Calculated properties

LaZrCo2Si2 (#164) by PBEsol (remark: without LO-TO splitting) -> top zone-centre optical mode 325 cm^-1
K4IBrCl2F4 (Amm2), -4.5% biaxial strain in the (001) plane by PBEsol (remark: without LO-TO splitting) -> top zone-centre optical mode 373 cm^-1
Nb4B2SnTe (P-6m2), -1.2% uniaxial strain along [11-20] by MACE-MPA-0 (machine-learned potential) (remark: without LO-TO splitting) -> top zone-centre optical mode 478 cm^-1
HfMo (#227) by PET-OMAD-S (machine-learned potential) (remark: without LO-TO splitting) -> top zone-centre optical mode 195 cm^-1
Zr2Pt2GaP (I-42d) by r2SCAN (remark: without LO-TO splitting) -> top zone-centre optical mode 273 cm^-1
GaAl2B2Sb5 (#44) by PBEsol (remark: without LO-TO splitting) -> top zone-centre optical mode 511 cm^-1
ordered Ga0.5Al0.5P0.25Sb0.75 (#160) by PET-MAD-S 1.6 (machine-learned potential) (remark: without LO-TO splitting) -> top zone-centre optical mode 419 cm^-1
HfSn2SiO8 (#119) by PBEsol (remark: without LO-TO splitting) -> top zone-centre optical mode 928 cm^-1